Simulation summary

YLuTa2N4O2 in Fmm2 by r²SCAN → formation energy -2.12 eV per atom
Fr2Cu2Br3Cl3 in No. 166 by r²SCAN → formation energy -1.21 eV per atom
NbGaO2 in No. 166 by r²SCAN → formation energy -1.85 eV per atom
Pt2Ga2Sn in P-3m1 by HSE06 → formation energy -0.58 eV per atom
PdTa2Te5Se in No. 8 by OFR2 (remark: doubtful: it includes the strain energy of another functional's geometry) → formation energy -0.43 eV per atom
HfZr3Ti3In in No. 156 by SOGGA → formation energy -0.04 eV per atom
ScYAsSb in No. 160 by PBEsol → formation energy -1.28 eV per atom
Ni7LiCu4 in No. 25 by r²SCAN (remark: doubtful: it includes the strain energy of another functional's geometry) → formation energy 0.03 eV per atom
BaSrPb2S4 in No. 10 by LDA → formation energy -1.42 eV per atom
Ag3HfF7 in No. 160 by PET-MAD-S 1.6 (machine-learned potential) → formation energy -2.51 eV per atom
ScGa2InN4 in No. 25 by PBEsol → formation energy -0.68 eV per atom
ZrPt2Se6 in C2/m by r²SCAN+rVV10 → formation energy -0.78 eV per atom
Sr3Sn2O7 in No. 63 by SevenNet-0 (machine-learned potential) → formation energy -2.36 eV per atom
LaFe2AlO6 in No. 123 by WC (remark: doubtful: it includes the strain energy of another functional's geometry) → formation energy -1.76 eV per atom
Ti3STe5 in No. 156 by rev-vdW-DF2 → formation energy -0.84 eV per atom
Cs3RbO2 in No. 115 by r²SCAN → formation energy -1.04 eV per atom
Li6LaSc in No. 123 by PBEsol → formation energy 0.24 eV per atom
CsIn5S8 in No. 12 by MACE-MPA-0 (machine-learned potential) → formation energy -0.68 eV per atom
Pt6GeSi2 in No. 63 by PBEsol → formation energy -0.63 eV per atom
Ca2SOCl2 in C2 by RPA@r²SCAN → formation energy -2.32 eV per atom
TaMo2 in No. 227 by HSE06 → formation energy 0.03 eV per atom
Cu2VTe3Se in No. 8 by r²SCAN (remark: doubtful: it includes the strain energy of another functional's geometry) → formation energy -0.29 eV per atom
Au5In2 in No. 66 by WC (remark: doubtful: it includes the strain energy of another functional's geometry) → formation energy -0.13 eV per atom
YCuS2 in No. 12 by optB86b-vdW (remark: doubtful: it includes the strain energy of another functional's geometry) → formation energy -1.54 eV per atom
TaNbW6 in No. 65 by PBEsol → formation energy -0.08 eV per atom
InAl2C in P63/mmc by PBEsol → formation energy 0.00 eV per atom
InGa2Te4 in No. 6 by rev-vdW-DF2 → formation energy -0.24 eV per atom
Ag3VSSe3 in No. 160 by r²SCAN → formation energy -0.42 eV per atom
NbWHf2Te8 in No. 25 by rev-vdW-DF2 → formation energy -0.43 eV per atom
Hg2ZnTe3 in No. 164 by rSCAN (remark: doubtful: it includes the strain energy of another functional's geometry) → formation energy -0.11 eV per atom
Hf2Ti2SnS10 in No. 12 by rev-vdW-DF2 → formation energy -1.35 eV per atom
Ga7AlAs2Sb6 in R3m by MS0 (remark: doubtful: it includes the strain energy of another functional's geometry) → formation energy -0.19 eV per atom